noncentrosymmetric orthorhombic Pca2₁ polymorph of ZrO2, (101) film at -2% in-plane biaxial strain, single-domain switching, polar and nonpolar (spacer) layers trading places; r2SCAN+rVV10; volume per cation site at the transition state 34.46 Å³; calculated energy gap (at the transition state) 4.71 eV
third intermediate in the aqueous cleavage of the Ta-O bond of TaO(OH)2-OTaO(OH)2 (a cluster model of Ta2O5) by HF2⁻ with NH4⁺, 3 further explicit waters, etchant at 1 mol/L, its parts already together, a path on which the metal first binds the new group; at this point: with the bond whole and a new group other than water on the metal; ωB97M-V/SMD//B3LYP-D4; bond order (Wiberg) of the Ta–O linkage to the departing fragment 0.49
ZB indium phosphide, Be_In, charge -1, Td symmetry, local vibrational mode: the 2nd highest of 2, 3-fold degenerate, in a phonon gap; RPBE at r2SCAN's lattice (remark: its lab check passed, but had no case like this); harmonic frequency calculated in the 64-atom host supercell with one k-point 240 cm-1
α-quartz SiO2(10-10) with 7.6 vicinal silanols per nm², etch step (*O)SiF3 + HF(g) + NH3(g) → *OH + NH3(g) + SiF4(g) (HF breaking the last Si-O back bond, with NH3 as the proton's relay; once the site has reacted with 2 HF), 1.31 nm² cell; r2SCAN+rVV10 (remark: not checked against measurements; a proton is already shared or passed in the adsorbed state); co-adsorption energy of the two reactant molecules (negative if bound) -1.81 eV
P-4m2 phase of Si3Ge with nitrogen substituted for 1.56% of its germanium atoms (1.9×10²⁰ dopants per cm³), chemically ordered alloy, neutral supercell dopants, host r2SCAN lattice constants, m site symmetry, SOC neglected; LAK on r2SCAN geometries (remark: not checked against measurements; another form is close in energy, and other methods may prefer it; one dopant per cell can't show mixed charge states); number of mobile carriers per dopant in the bands of the host 0.00
amorphous ternary oxide containing indium and zinc in a mole ratio of 2 to 1, O atom (neighbours Zn at 2.01 Å (which has 4 O), In at 2.11 Å (5 O), In at 2.20 Å (5 O), In at 2.32 Å (4 O); 3.29 Å from the defect) at an O vacancy (charge 0; the missing O was bonded to 3 In; nearest metals In at 1.4 Å, In at 2.1 Å, In at 2.4 Å, In at 3.3 Å and In at 3.3 Å), 1 eV line broadening, absolute energy scale set by the measured peak of ZnO; r2SCAN with half a core hole (remark: not checked against measurements; a learned potential made the glass); σ_abs at the only O K-edge peak 1.19 Mb
cluster of 2 Al atoms on a single layer of 1T-SnS2, most stable cluster geometry obtained, surface reaction not included; HSE06+D3(BJ)//r2SCAN+rVV10 (remark: the same calculation in r2SCAN+rVV10 missed its lab check; rests on an intact structure that is metastable against reacting with the surface); binding energy per atom relative to free atoms (positive = bound) 2.51 eV
Zn substituting for Rh at the Σ5 (310)[001] symmetric tilt grain boundary in CsCl-type RhAl, one solute atom per 0.84 nm²; RPBE (remark: not checked against measurements); Rice-Wang strengthening energy per solute atom (positive = strengthening, negative = embrittling), solute in its most stable site on either fracture surface -1.39 eV
4H-silicon carbide, complex formed by H in an interstitial position and substitutional vanadium on the Si site, 4H polytype, charge -1, spin 1/2, on the hexagonal site of Si, about Cs symmetry, nucleus: V with 1 H at 1.66 Å and 4 C at 1.97 to 2.07 Å, part of the defect and with the most spin; r2SCAN on HSE06 geometries; net unpaired spin inside the atomic Voronoi polyhedron 0.941 electrons
CO2 at Si-terminated MoSi2(112) (tetragonal polymorph) precovered by 9.7 CO per nm², in-plane cell area 1.24 nm²; rev-vdW-DF2 (remark: the surface itself rearranges; the layer rearranges into a higher form than its reference, and a lower one may exist; an adsorbed state may be short-lived; the layer has a lower arrangement that the search missed; may include a further rebuilding of the surface); net QTAIM charge on the adsorbate -1.37 e; adsorption-induced work function change -0.16 eV; maximum harmonic vibrational wavenumber of the adsorbate 1747 cm-1
the reaction Ir(CH2CHCH2)3* → Ir(CH2CHCH2)2(CH2CCH2)* + H* on Ir(111) precovered with 3.7 NH per nm², 1.61 nm² cell; rev-vdW-DF2 (remark: this method missed its lab check on clean surfaces' barriers; the layer rearranges into a lower form than its reference; counts from the reactant's rearranged layer; the top may be too high, as its layer is in a higher form than the reactant's; the search may have missed a lower arrangement of the layer; the barrier may be too low, as DFT didn't follow the whole path); forward activation barrier from the adsorbed reactant 0.33 eV
oxidation of the Si–C bond in low-k OSG (modeled as a Si(OH)F2-CH3 cluster) by H2O2 in water, reactants plus 3 explicit H2O, etchant conc. 1 M, multistep oxidative route; r2SCAN-D4/SMD//B3LYP-D4 (remark: this method missed its lab check; in ωB97M-V/SMD it lies below a neighboring minimum, so is no barrier from that side); relative Gibbs energy of TS1 (Si-O bond forming and H transfer, 25 °C, separated reactants taken as zero) 39.0 kJ/mol
bond cleavage in SiFN(CH3)2* to yield N(CH3)2* and SiF* on the Si-terminated HfSi(210) slab (bulk cell with b < c < a); harmonic transition-state theory on RPBE//rev-vdW-DF2 (remark: the saddle has no imaginary mode on a rigid slab); log10(k_f/s⁻¹) at 200 °C 4.4; log10(k_f/s⁻¹) at 300 °C 6.2; log10(k_f/s⁻¹) at 400 °C 7.4; log10 of the backward rate constant in site⁻¹ s⁻¹ at 300 °C and unit coverages 10.9
hydroxylated (0001) surface of wurtzite ZnO with 5.6 bridging OH groups per nm², C atom (in CH3; bonded to 3 H, and to Zn of the surface) of reacted AlMe3 (split into C2H6Al (on O) and CH3 (on Zn)), coverage 0.92 × 10¹⁴ cm⁻²; r2SCAN ΔSCF on r2SCAN+rVV10 geometries (remark: its lab check passed, but had no case like this; the slab has an unscreened polarization field; the slab's own field lowers the top's lines by roughly 0.2 eV against the substrate's; other products may be lower); C 1s binding energy (referenced to the vacuum level of the adsorbate-free surface, calibrated to one measured line) 286.40 eV
rutile titanium dioxide [P42/mnm], Mn_Ti, charge +1, spin 2, about C1 symmetry, nucleus: O with 3 Ti at 1.94 to 1.99 Å, 4.13 Å from the atom with the most spin, mean of 4 alike; PBEsol on HSE06 geometries (remark: a lower, rearranged state exists); ¹⁷O isotropic hyperfine coupling constant -0.71 MHz; anisotropic ¹⁷O hyperfine coupling constant b (A∥ = a + 2b) -1.30 MHz; ¹⁷O C_Q 0.89 MHz; net unpaired spin inside the atomic Voronoi polyhedron 0.031 electrons
non-crystalline In–Ga–Zn oxide with [In]:[Ga]:[Zn] = 1:2:1, O atom (bonded to 1 In, 2 Ga and 1 Zn; 3.31 Å from the defect) at an O vacancy (charge +2; the missing O was bonded to 1 In, 2 Ga and 1 Zn; nearest metals In at 2.2 Å, Ga at 2.3 Å, Ga at 2.3 Å, Zn at 2.4 Å and Ga at 3.2 Å); r²SCAN (remark: such values missed their lab check; a learned potential made the glass; includes a lasting rearrangement of the glass); nuclear quadrupole coupling constant C_Q of ¹⁷O 2.89 MHz; EFG asymmetry parameter η 0.49
θ-Al2O3 [C2/m], N on O's site, on the O site with 4 Al neighbours at a mean 1.93 Å, net spin 1 μB at charge 0 and 0 μB at charge -1, in a metastable form at charge 0; HSE (remark: such energies were too low in their lab check); vertical PL energy, conduction band electron captured by the defect at q = 0 2.95 eV; vertical photoionization energy for electron emission from charge state -1 6.13 eV; vertical photoluminescence energy for hole capture at charge -1 0.45 eV; E_opt (vertical), hole photoionization to the valence band from charge 0 3.63 eV
quartz-type germanium dioxide, Y_Ge-N_O pair, charge +1, spin 1/2, about C1 symmetry, nucleus: O with 1 N at 1.33 Å and 1 Ge at 1.84 Å, 1.33 Å from the atom with the most spin; r2SCAN on HSE06 geometries (remark: a lower, rearranged state exists; in a test radical the isotropic part was over 25% off the all-electron value); ¹⁷O isotropic hyperfine coupling constant -43.8 MHz; anisotropic ¹⁷O hyperfine coupling constant b (A∥ = a + 2b) -48.7 MHz
clean AlN(000-1)-2×2 with Al adatoms, reaction Al(CH3)3(g) → Al(CH3)2* + CH3* (dissociative adsorption; Al(CH3)2 goes to the N rest atom and CH3 to the Al adatom) at an adatom and the nearest rest atom (bare Al and bare N), 1.00 nm² cell; HSE06-D3(BJ)//r2SCAN+rVV10 (remark: r2SCAN+rVV10 missed its lab check on barriers; other bonds change too); E_a,rev 2.12 eV
amorphous Si3N4 with 4.3 NH2 and 4.3 NH per nm², band of the rock of CH3 bonded to N (the 4th highest in wavenumber of 4 such; 5 modes per cell) at the reacting site after the step N-H* + Hf(NMe2)4 → N-Hf(NMe2)3* + HNMe2, 1.2 nm² cell; rev-vdW-DF2 (remark: not checked against measurements; one small patch, and a learned potential made the glass; the product may have lower forms); I_IR per cell (E ⊥ surface) 5.2 km/mol
the Σ11 (332)[1-10] symmetric tilt grain boundary in bcc Mo, pulled along its normal at 0 K with the lateral lattice held, 38-site bicrystal 4.5 Å across at its narrowest with boundaries 13 Å apart, 450 eV cutoff, strain counted from the clean bicrystal's length, tension positive; GGA-PBEsol (remark: not fully relaxed); stress along the loading direction at 15.75% strain 15.3 GPa; stress along the loading direction at 16.5% strain 18.5 GPa; stress along the loading direction at 18% strain 20.0 GPa
protolytic cleavage of a ligand from TiF4 by CH3C(O)OH yielding Ti(CH3C(O)O)F3 and HF in the gas phase; transition-state theory with Eckart tunneling on PW6B95-D3(BJ)//ωB97X-D3(BJ) (remark: the same calculation in ωB97M-V missed its lab check on rates); log10 rate constant (cm3 molecule-1 s-1, 100 °C, high-P limit) -17.3; log10 rate constant (cm3 molecule-1 s-1, 200 °C, high-P limit) -16.6; log10 rate constant (cm3 molecule-1 s-1, 300 °C, high-P limit) -16.2; log10 rate constant (cm3 molecule-1 s-1, 400 °C, high-P limit) -15.8
O vacancy with 2 N in place of 2 O beside it near the interface of monoclinic HfO2(001) on amorphous SiO2, distance to interface 1 = 0.2 Å, in m-HfO2; r²SCAN (remark: one site in one model; the defect moves or rebonds away from this site; includes a wider rearrangement of the stack; the same calculation in HSE06 missed its lab check); trap level E_t(0/-2) above E_V of monoclinic HfO2 4.00 eV
interstitial H in the near-interface region of a pseudomorphic In0.5Ga0.5As/InP(001) heterostructure, 3.1 Å into In0.5Ga0.5As from interface 1, bonded to 1 As in charge state +1 and to 1 Ga in charge state -1; HSE (remark: one site in one model); net spin magnetic moment in charge state +1 0.00 μB; shortest bond length of the H atom, to As, charge state +1 1.530 Å; IAO atomic charge of H for the defect in charge state +1 -0.04 e
OH/H-terminated Si(100)-(2×1) (one of each per dimer, all OH on the same side of the dimer row), reaction O-H* + Si2Cl6 → O-Si(SiCl3)Cl2* + HCl (first ligand exchange; SiCl3 = trichlorosilyl), in-plane supercell area of 1.18 nm²; HSE06-D3(BJ)//r2SCAN+rVV10 (remark: its k-points omit Γ, so the gap may be too wide); calculated E_gap (thin slab, incl. surface states, before reaction) 1.99 eV; highest occupied level of the slab relative to the vacuum level before the reaction -5.25 eV; vacuum-aligned lowest empty level of the slab before the surface reaction -3.26 eV; calculated band gap E_g of the thin slab with surface states at the transition-state geometry 1.99 eV; calculated thin-slab band gap with surface states for the product surface after any gaseous product has desorbed 1.99 eV; top of the slab's occupied states referenced to vacuum after the step once any gaseous product has left -5.48 eV
zinc-blende gallium phosphide [F-43m], O_P-Mg_Ga pair, lowest formation energy configuration for each q; DD-r2SCAN (remark: not checked against measurements); relaxation volume ΔV_rel of the 0 charge state -13.0 Å³; slope of the defect formation energy versus biaxial strain in the (001) plane (tensile positive) for charge state 0 84 meV/%; strain sensitivity of the defect formation energy under [110] uniaxial tensile stress, signed minimum over orientations (q = 0) 35 meV/%; dE_f/dε for uniaxial stress ∥ [110] (ε > 0 in tension, q = 0, max. over orientations) 48 meV/%
amorphous Ga2O3, Ga atom (neighbours O at 1.85, 1.88 and 1.88 Å; H at 1.66 Å; nearest metal Ga at 2.97 Å; 1.66 Å from the defect) at an O vacancy holding two H (charge 0; as two H on metals; the missing O was bonded to 3 Ga; nearest metals Ga at 1.8 Å, Ga at 1.9 Å, Ga at 2.0 Å, Ga at 2.8 Å and Ga at 3.2 Å); HSE06 ΔSCF on r2SCAN geometries (remark: not checked against measurements; a learned potential made the glass); gallium 2p core-level binding energy minus its mean value in the film without defects 0.09 eV
amorphous ternary oxide containing indium and gallium in a mole ratio of 1 to 5, Ga atom (bonded to 5 O; 3.00 Å from the defect) at interstitial H (charge -1; as a hydroxyl; nearest metals Ga at 2.5 Å, Ga at 2.5 Å, Ga at 2.6 Å, Ga at 2.6 Å and Ga at 3.0 Å); r²SCAN (remark: not checked against measurements; a learned potential made the glass; metals trap two of the electrons, and in HSE06 such forms are almost never as stable as charge +1; without the cell's charged background, about 0.2 eV higher per unit of positive charge; with the core hole its sign may differ); initial-state contribution to the Ga 1s binding energy shift from the average over Ga atoms in the defect-free film -0.31 eV; Ga 1s BE shift (initial state only, same atom, defective minus pristine) -0.24 eV
reaction (Cp)* → cyclo[CCHCHCHCH]* + H* on Si-terminated NiSi2(111) precovered with 7.8 O per nm², in-plane cell area 1.15 nm²; harmonic transition-state theory on RPBE//rev-vdW-DF2 (remark: the surface itself rearranges; the layer rearranges into a lower form than its reference; the layer has a lower arrangement that the search missed; counts from the reactant's rearranged layer; the search may have missed a lower arrangement of the layer; may include a further rebuilding of the surface; may be too fast, as any rise to the separated fragments isn't counted); log10(k_f/s⁻¹) at 200 °C -2.0; log10(k_f/s⁻¹) at 300 °C 0.7; log10(k_f/s⁻¹) at 400 °C 2.6
bixbyite indium oxide, Ru_In, 6-coordinate In site, mean In–O bond length 2.18 Å, spin-only moments 2 μB (charge +1) and 1 μB (charge 0); DD-r2SCAN (remark: such values missed their lab check); ΔE_rel at q = +1, initial geometry q = 0 0.77 eV; S (q = +1, from the q = 0 geometry) 14; ħω_eff, charge state q = +1, along the +1/0 configuration coordinate 50 meV; ΔE_rel at q = 0, initial geometry q = +1 0.78 eV; S (q = 0, from the q = +1 geometry) 15; ħω_eff, charge state q = 0, along the +1/0 configuration coordinate 48 meV
near-interface N vacancy complexed with 2 H atoms at Si3N4/Si(001), 2.1 Å into the a-Si3N4 from interface 1; HISS (remark: one site in one model; a metastable level in HSE06; the same calculation in HSE06 missed its lab check); (+1/0) charge transition level above the Si VBM 0.70 eV
aqueous intermediate for Si-C bond scission in the low-k SiCOH cluster model Si(OH)3-CH3 by OH⁻, 2 further explicit waters, etchant at 1 mol/L, associative path; at this point: adduct; ωB97M-V/SMD//B3LYP-D4; bond order (Wiberg) of the Si–C linkage to the departing fragment 0.73; partial charge on the central Si from IAO population analysis 1.78 e; partial charge on the leaving carbon from intrinsic atomic orbital analysis -0.93 e